Calculated properties

MnP-type palladium monogermanide (001), 6.3 Å thin film by PBEsol → density of states N(E) averaged over approximately EF ± 0.2 eV 0.520 states/eV per atom
orthorhombic PtSi (Pnma), (001) surface, 12.0 Å film by optB88-vdW → density of states N(E) averaged over approximately EF ± 0.2 eV 0.326 states/eV per atom